Q: What does a collision-limit estimate on r²SCAN-D4//PBE0-D3(BJ) give for the gas-phase reaction S(OtBu)2 → S(OtBu) + OtBu (remark: not checked against measurements)?
A: The log10 of an upper bound on the high-pressure rate constant in s⁻¹ at 200 °C is -7.1, the log10 of an upper bound on the high-pressure rate constant in s⁻¹ at 300 °C is -2.2 and the log10 of an upper bound on the high-pressure rate constant in s⁻¹ at 400 °C is 1.2.

Task: estimate the a collision-limit estimate on ωB97M-V//PBE0-D3(BJ) result for the gas-phase reaction [GaH2Br]2 → 2 GaH2Br (remark: not checked against measurements).
Answer: log10 of an upper bound on the high-pressure rate constant in s⁻¹ at 200 °C 7.0, log10 of an upper bound on the high-pressure rate constant in s⁻¹ at 300 °C 8.9 and log10 of an upper bound on the high-pressure rate constant in s⁻¹ at 400 °C 10.2

Task: estimate the a collision-limit estimate on ωB97M(2)//PBE0-D3(BJ) result for the gas-phase reaction SiMe3(NEtMe) → SiMe2(NEtMe) + Me (remark: not checked against measurements).
Answer: log10 of an upper bound on the high-pressure rate constant in s⁻¹ at 200 °C -23.7, log10 of an upper bound on the high-pressure rate constant in s⁻¹ at 300 °C -16.3 and log10 of an upper bound on the high-pressure rate constant in s⁻¹ at 400 °C -11.2

Task: estimate the a collision-limit estimate on ωB97M-V//PBE0-D3(BJ) result for the gas-phase reaction Ni(CO)3(py) → Ni(CO)3 + pyridine (py: pyridine) (remark: not checked against measurements; unsure, as CCSD(T) disagrees).
Answer: log10 of an upper bound on the high-pressure rate constant in s⁻¹ at 200 °C 10.5, log10 of an upper bound on the high-pressure rate constant in s⁻¹ at 300 °C 11.8 and log10 of an upper bound on the high-pressure rate constant in s⁻¹ at 400 °C 12.7

Q: What does a collision-limit estimate on PBE0-D3(BJ) give for the gas-phase reaction Ir(allyl)(chd) → Ir(allyl) + chd (chd: 1,3-cyclohexadiene) (remark: not checked against measurements)?
A: The log10 of an upper bound on the high-pressure rate constant in s⁻¹ at 200 °C is -16.3, the log10 of an upper bound on the high-pressure rate constant in s⁻¹ at 300 °C is -10.1 and the log10 of an upper bound on the high-pressure rate constant in s⁻¹ at 400 °C is -5.7.

Q: What does a collision-limit estimate on PBE0-D3(BJ) give for the gas-phase reaction V(SH)4 → V(SH)3 + SH (remark: not checked against measurements)?
A: The log10 of an upper bound on the high-pressure rate constant in s⁻¹ at 200 °C is -9.0, the log10 of an upper bound on the high-pressure rate constant in s⁻¹ at 300 °C is -4.2 and the log10 of an upper bound on the high-pressure rate constant in s⁻¹ at 400 °C is -0.9.

Task: estimate the a collision-limit estimate on ωB97M-V//PBE0-D3(BJ) result for the gas-phase reaction SnH2(PMe3) → SnH2 + PMe3 (remark: not checked against measurements).
Answer: log10 of an upper bound on the high-pressure rate constant in s⁻¹ at 200 °C 4.7, log10 of an upper bound on the high-pressure rate constant in s⁻¹ at 300 °C 6.8 and log10 of an upper bound on the high-pressure rate constant in s⁻¹ at 400 °C 8.3

Task: estimate the a collision-limit estimate on CCSD(T)//PBE0-D3(BJ) result for the gas-phase reaction TaF2(OH)3 → TaF(OH)3 + F (remark: not checked against measurements).
Answer: log10 of an upper bound on the high-pressure rate constant in s⁻¹ at 200 °C -47.3, log10 of an upper bound on the high-pressure rate constant in s⁻¹ at 300 °C -35.8 and log10 of an upper bound on the high-pressure rate constant in s⁻¹ at 400 °C -27.7

Q: What does a collision-limit estimate on PBE0-D3(BJ) give for the gas-phase reaction YCp2(iBu) → YCp2 + iBu (remark: not checked against measurements)?
A: The log10 of an upper bound on the high-pressure rate constant in s⁻¹ at 200 °C is -9.2, the log10 of an upper bound on the high-pressure rate constant in s⁻¹ at 300 °C is -3.9 and the log10 of an upper bound on the high-pressure rate constant in s⁻¹ at 400 °C is -0.2.

Task: estimate the a collision-limit estimate on r²SCAN-D4//PBE0-D3(BJ) result for the gas-phase reaction SiF3(Me-amd) → SiF3 + Me-amd (Me-amd: N,N'-dimethylacetamidinato) (remark: not checked against measurements).
Answer: log10 of an upper bound on the high-pressure rate constant in s⁻¹ at 200 °C -27.2, log10 of an upper bound on the high-pressure rate constant in s⁻¹ at 300 °C -19.0 and log10 of an upper bound on the high-pressure rate constant in s⁻¹ at 400 °C -13.2

Q: What does a collision-limit estimate on CCSD(T)//PBE0-D3(BJ) give for the gas-phase reaction GeMe3(SiCl3) → GeMe3 + SiCl3 (remark: not checked against measurements)?
A: The log10 of an upper bound on the high-pressure rate constant in s⁻¹ at 200 °C is -16.9, the log10 of an upper bound on the high-pressure rate constant in s⁻¹ at 300 °C is -10.5 and the log10 of an upper bound on the high-pressure rate constant in s⁻¹ at 400 °C is -6.0.

Task: estimate the a collision-limit estimate on ωB97M(2)//PBE0-D3(BJ) result for the gas-phase reaction MgCl(OtBu) → MgCl + OtBu (remark: not checked against measurements).
Answer: log10 of an upper bound on the high-pressure rate constant in s⁻¹ at 200 °C -24.6, log10 of an upper bound on the high-pressure rate constant in s⁻¹ at 300 °C -17.1 and log10 of an upper bound on the high-pressure rate constant in s⁻¹ at 400 °C -11.8

Q: What does a collision-limit estimate on CCSD(T)//PBE0-D3(BJ) give for the gas-phase reaction GeH2(AsH3) → GeH2 + AsH3 (remark: not checked against measurements)?
A: The log10 of an upper bound on the high-pressure rate constant in s⁻¹ at 200 °C is 9.4, the log10 of an upper bound on the high-pressure rate constant in s⁻¹ at 300 °C is 10.6 and the log10 of an upper bound on the high-pressure rate constant in s⁻¹ at 400 °C is 11.4.

Task: estimate the a collision-limit estimate on ωB97M-V//PBE0-D3(BJ) result for the gas-phase reaction VCl3(OSiMe3) → VCl3 + OSiMe3 (remark: not checked against measurements; unsure, as CCSD(T) disagrees).
Answer: log10 of an upper bound on the high-pressure rate constant in s⁻¹ at 200 °C -21.6, log10 of an upper bound on the high-pressure rate constant in s⁻¹ at 300 °C -14.4 and log10 of an upper bound on the high-pressure rate constant in s⁻¹ at 400 °C -9.4

Q: What does a collision-limit estimate on ωB97M-V//PBE0-D3(BJ) give for the gas-phase reaction GeMe3(SMe) → GeMe3 + SMe (remark: not checked against measurements)?
A: The log10 of an upper bound on the high-pressure rate constant in s⁻¹ at 200 °C is -17.5, the log10 of an upper bound on the high-pressure rate constant in s⁻¹ at 300 °C is -11.2 and the log10 of an upper bound on the high-pressure rate constant in s⁻¹ at 400 °C is -6.8.

Q: What does a collision-limit estimate on r²SCAN-D4//PBE0-D3(BJ) give for the gas-phase reaction GeH2(OH2) → GeH2 + H2O (remark: not checked against measurements)?
A: The log10 of an upper bound on the high-pressure rate constant in s⁻¹ at 200 °C is 9.3, the log10 of an upper bound on the high-pressure rate constant in s⁻¹ at 300 °C is 10.4 and the log10 of an upper bound on the high-pressure rate constant in s⁻¹ at 400 °C is 11.2.

Q: What does a collision-limit estimate on ωB97M-V//PBE0-D3(BJ) give for the gas-phase reaction [Al(NHtBu)3]2 → 2 Al(NHtBu)3 (remark: not checked against measurements)?
A: The log10 of an upper bound on the high-pressure rate constant in s⁻¹ at 200 °C is -4.3, the log10 of an upper bound on the high-pressure rate constant in s⁻¹ at 300 °C is 0.2 and the log10 of an upper bound on the high-pressure rate constant in s⁻¹ at 400 °C is 3.4.

Task: estimate the a collision-limit estimate on ωB97M(2)//PBE0-D3(BJ) result for the gas-phase reaction Zr(NMe2)(OH)3 → Zr(OH)3 + NMe2 (remark: not checked against measurements).
Answer: log10 of an upper bound on the high-pressure rate constant in s⁻¹ at 200 °C -20.5, log10 of an upper bound on the high-pressure rate constant in s⁻¹ at 300 °C -13.7 and log10 of an upper bound on the high-pressure rate constant in s⁻¹ at 400 °C -8.9

Task: estimate the a collision-limit estimate on CCSD(T)//PBE0-D3(BJ) result for the gas-phase reaction BiH2(OMe) → BiH2 + OMe (remark: not checked against measurements).
Answer: log10 of an upper bound on the high-pressure rate constant in s⁻¹ at 200 °C -7.7, log10 of an upper bound on the high-pressure rate constant in s⁻¹ at 300 °C -3.2 and log10 of an upper bound on the high-pressure rate constant in s⁻¹ at 400 °C -0.1

Q: What does a collision-limit estimate on ωB97M-V//PBE0-D3(BJ) give for the gas-phase reaction GaCl2(acac) → GaCl(acac) + Cl (acac: acetylacetonato) (remark: not checked against measurements)?
A: The log10 of an upper bound on the high-pressure rate constant in s⁻¹ at 200 °C is -30.9, the log10 of an upper bound on the high-pressure rate constant in s⁻¹ at 300 °C is -22.5 and the log10 of an upper bound on the high-pressure rate constant in s⁻¹ at 400 °C is -16.5.

Task: estimate the a collision-limit estimate on ωB97M(2)//PBE0-D3(BJ) result for the gas-phase reaction [GaF3]2 → 2 GaF3 (remark: not checked against measurements).
Answer: log10 of an upper bound on the high-pressure rate constant in s⁻¹ at 200 °C -0.3, log10 of an upper bound on the high-pressure rate constant in s⁻¹ at 300 °C 2.9 and log10 of an upper bound on the high-pressure rate constant in s⁻¹ at 400 °C 5.2

Q: What does a collision-limit estimate on ωB97M-V//PBE0-D3(BJ) give for the gas-phase reaction CH2Br2 → CHBr2 + H (remark: not checked against measurements)?
A: The log10 of an upper bound on the high-pressure rate constant in s⁻¹ at 200 °C is -27.7, the log10 of an upper bound on the high-pressure rate constant in s⁻¹ at 300 °C is -19.8 and the log10 of an upper bound on the high-pressure rate constant in s⁻¹ at 400 °C is -14.3.

Task: estimate the a collision-limit estimate on r²SCAN-D4//PBE0-D3(BJ) result for the gas-phase reaction CuBr2 → CuBr + Br (remark: not checked against measurements).
Answer: log10 of an upper bound on the high-pressure rate constant in s⁻¹ at 200 °C -13.2, log10 of an upper bound on the high-pressure rate constant in s⁻¹ at 300 °C -8.0 and log10 of an upper bound on the high-pressure rate constant in s⁻¹ at 400 °C -4.4

Task: estimate the a collision-limit estimate on CCSD(T)//PBE0-D3(BJ) result for the gas-phase reaction Ti(vinyl)Cl3 → TiCl3 + vinyl (remark: not checked against measurements).
Answer: log10 of an upper bound on the high-pressure rate constant in s⁻¹ at 200 °C -9.8, log10 of an upper bound on the high-pressure rate constant in s⁻¹ at 300 °C -4.9 and log10 of an upper bound on the high-pressure rate constant in s⁻¹ at 400 °C -1.4